A surface Hf atom (bonded to 4 O and 2 H, and to Si of the adsorbate; 0.8 Å below the adsorbate-free surface's top heavy atom) beside intact adsorbed SiH4 on bare monoclinic HfO2(001) (coverage 0.95 per nm²) was studied in r2SCAN on r2SCAN+rVV10 geometries (remark: the surface is metastable, as it has a lower form; at best metastable, as a reacted form is lower; a bond of the surface opens), where its Bader atomic charge q(Hf) in the electronic ground state equals 2.45 e and its final-state Bader charge of Hf, including the core-hole charge equals 2.54 e.